Computed values

Q: What does RPBE//rev-vdW-DF2 give for the reaction MoO2I2* + Zn* → MoO2I* + ZnI* on Mo(110) precovered with 14.3 Zn per nm² (1.12 nm² cell) (remark: an adsorbed state may be short-lived; it may split as it lands; no saddle, as the path falls straight to the products; the top lies below the separated reactants or products)?
A: The activation energy along the proposed path, from separately adsorbed reactants is -0.24 eV.

Q: What does rev-vdW-DF2 give for the reaction H2* + Br* → HBr* + H* on Si-terminated HfSi(210) (axes b < c < a) (remark: this method missed its lab check; probably too high; no saddle, and the path may rise further)?
A: The activation energy along the proposed path, from separately adsorbed reactants is 2.06 eV.